Simulation summary

## trigonal In₂Ga₄P₃Sb₃ (space group P3m1), on the lattice of In2Ga4P3As3
r2SCAN results
mean distance to the closest neighbouring atom: 2.406 Å
mean bond length between the Sb site and its 4 nearest neighbours: 2.559 Å